{"formula": "non-crystalline In–Ga–Zn oxide with [In]:[Ga]:[Zn] = 1:3:2", "case": "In atom (bonded to 6 O; 3.90 Å from the defect) at interstitial H (charge +1; as a hydroxyl; nearest metals Ga at 2.4 Å, Ga at 2.5 Å, Ga at 2.5 Å, Ga at 2.7 Å and In at 3.2 Å)", "xc": "LAK on r2SCAN geometries", "remark": "such values missed their lab check, which had only other elements; a learned potential made the glass", "QCC C_Q for In-115 [MHz]": -255}
{"formula": "interstitial H2 molecule in 1:2:1 amorphous In-Ga-Zn oxide (ratio In:Ga:Zn)", "xc": "HSE06", "remark": "a learned potential made the glass; not checked against measurements", "spread (1σ) over sites adjacent to voids in the lowest elementary-step barrier for H2 cleavage into one cation-bound H and a hydroxyl at charge 0 [eV]": 0.22, "standard deviation of the lowest single-hop H2 migration barrier over void-adjacent sites in charge state 0 [eV]": 0.45}
{"formula": "[Au(H2O)4]^3+ + C6H4N3^- <=> [Au(C6H5N3)(OH)(H2O)2]^2+ + H2O (aqueous)", "case": "ligand, in any protonation state: benzotriazole", "xc": "LC-ωPBE-D3(BJ)/SMD//B3LYP-D4 with no outer waters", "remark": "the same calculation in ωB97M-V/SMD missed its lab check; the method's mean absolute error on like measurements is 8.8 log units", "base-10 logarithm of the binding constant K at 25 °C": 45.0}
{"formula": "amorphous In-Ga-Zn oxide (In:Ga:Zn = 3:1:1)", "case": "In atom (bonded to 5 O; to 6 O without the defect; 3.09 Å from the defect) at interstitial H (charge +1; as a hydroxyl; nearest metals Ga at 2.4 Å, Zn at 2.7 Å, Zn at 2.8 Å, Zn at 2.9 Å and Ga at 3.0 Å)", "xc": "r2SCAN", "remark": "such values missed their lab check, which had only other elements; a learned potential made the glass", "QCC C_Q for In-115 [MHz]": -415, "electric-field-gradient (EFG) asymmetry η": 0.56}
{"formula": "Ga-doped wurtzite Al0.75Sc0.25N with Ga on 8.33% of cation sites", "case": "(0001)-oriented film at +2% epitaxial strain, biaxial, one Al32Sc12Ga4N48 special quasirandom structure, uniform switching through the hexagonal layered (h-BN-type) phase", "xc": "r2SCAN+rVV10", "volume per cation site at the transition state [Å^3]": 20.67, "axial ratio c/a at the transition state": 1.343, "calculated VBM–CBM gap (at the transition state) [eV]": 2.13}
{"formula": "free-standing (100) slab of polar orthorhombic (Pca21) Hf0.5Zr0.5O2 with 6 cation layers", "case": "polar c axis, alternating Hf/Zr planes, 1 × (O → 2 Cl) per 26 Å² surface cell on each side", "xc": "HSE06 on r2SCAN+rVV10 geometries", "remark": "not checked against measurements; the k-mesh can miss a band edge", "electron affinity from the bulk CBM at the positive polar surface [eV]": 4.16, "EA (bulk band edge, negative polar face) [eV]": 4.49}
{"formula": "breakdown of Hf(NH2)Cl2 already adsorbed on Hf/N-terminated HfN(100) into HfCl2* and NH2*", "xc": "rev-vdW-DF2", "remark": "this method puts whole depositions too far uphill; the program warned about an electronic state", "surface reaction energy ΔE, each adsorbate in its own cell [eV]": 0.45}
{"formula": "niobium subnitride", "sg": "P-31m", "case": "bound H–vacancy pair, with the vacancy on the N site,, energetically most favorable N site, H adjacent to 6 Nb", "xc": "r2SCAN+rVV10 on rescaled r2SCAN geometries", "remark": "not checked against measurements", "binding energy of interstitial hydrogen to the vacancy excluding ZPE (positive for attraction) [eV]": 0.61, "trapping energy of interstitial hydrogen at the vacancy (positive if trapping is favourable, including r2SCAN zero-point energy) [eV]": 0.60}